Ga1 La2 Sn1 (Amm2)
functional: r2SCAN
N(E_F) with SOC: 0.45 per eV per atom

Y4BeI5 (C2/m)
functional: r2SCAN+rVV10
ε′(633 nm): 5.3
optical dielectric constant (imaginary part, 633 nm): 4.8

Ca1 Ni1 Se3 Y1 (C2/m)
functional: r2SCAN
Ni–Se nearest-neighbor distance: 2.41 Å
Y–Se nearest-neighbor distance: 2.84 Å
Ca–Se nearest-neighbor distance: 3.00 Å

orthorhombic beryllium silicon nitride (Pna21)
functional: r2SCAN
bulk modulus B: 236 GPa

Br4 Gd3 Np1 O4 (Amm2)
functional: r2SCAN+rVV10 shifted to the HSE06 gap
energy at which direct absorption first reaches 1 per micrometre: 3.27 eV
computed energy difference ΔE (absorption onset minus band gap): 0.09 eV
energy at which direct absorption first reaches 10 per micrometre: 6.30 eV
direct-transition absorption coefficient α(589 nm): 0.00 per μm
ideal solar cell efficiency for a 0.5 μm thick absorber with direct absorption only: 2.3 %

Br2 Cl4 Cs2 Re1 (I4/mmm)
functional: r2SCAN+rVV10 shifted to the HSE06 gap
energy at which direct absorption first reaches 1 per micrometre: 3.16 eV
computed energy difference ΔE (absorption onset minus band gap): 0.10 eV
energy at which direct absorption first reaches 10 per micrometre: 3.21 eV
direct-transition absorption coefficient α(589 nm): 0.00 per μm
ideal solar cell efficiency for a 0.5 μm thick absorber with direct absorption only: 1.5 %

Ba2 In5 Pt3 (Ibam)
functional: r2SCAN
5p orbital population per Ba atom (occupied states): 6.0
centroid of the occupied Ba 5p PDOS (E_F = 0): -13.64 eV
5d orbital population per Pt atom (occupied states): 9.2
centroid of the occupied Pt 5d PDOS (E_F = 0): -2.96 eV
5s orbital population per In atom (occupied states): 1.3
centroid of the occupied In 5s PDOS (E_F = 0): -5.55 eV

Y3MgAgAu2Cd2 (Amm2)
functional: r2SCAN
computed bandgap energy: 0.00 eV

Ca2 O6 Ti1 W1 (P-1)
functional: r2SCAN+U
computed E_g^dir: 0.85 eV
computed band-gap energy (incl. SOC): 0.57 eV

K1 Mg1 P1 (P4/nmm)
functional: r2SCAN
principal EFG component V_zz at the K site: 0.082 ×10²¹ V/m²
K quadrupolar asymmetry parameter η_Q: 0.00
modulus of the potassium nuclear quadrupole coupling e²Qq/h: 0.120 MHz
highest K NQR frequency: 0.060 MHz
principal EFG component V_zz at the Mg site: 0.72 ×10²¹ V/m²
Mg quadrupolar asymmetry parameter η_Q: 0.00

Ca4 In1 Zn1 (C2/c)
functional: r2SCAN
N(E_F): 0.53 per eV per atom

Ti2S3 (titanium sesquisulfide) (R-3)
functional: r2SCAN
stiffness matrix element C11: 165 GPa
stiffness matrix element C12: 37.5 GPa
stiffness matrix element C13: 52.8 GPa
stiffness matrix element C33: 150 GPa
stiffness matrix element C44: 69.8 GPa
stiffness matrix element C14: -0.1 GPa

Fe4 Sc1 Si2 (Pnnm)
functional: r2SCAN
stiffness matrix element C44: 85.2 GPa
stiffness matrix element C55: 123 GPa
stiffness matrix element C66: 106 GPa

Ca1 Fe2 O8 P2 (C2/c)
functional: r2SCAN+U
average volume per atom: 12.3 A^3/atom

As2 La1 Pd4 (Cmmm)
functional: r2SCAN
bulk resistivity times mean free path along the axis where the product is largest: 16.6 ×10⁻¹⁶ Ω m²

Ga2 Li1 Pt2 Th1 (P-3m1)
functional: r2SCAN
R(450 nm): 42 %
R(550 nm): 52 %
R(633 nm): 59 %
R(650 nm): 62 %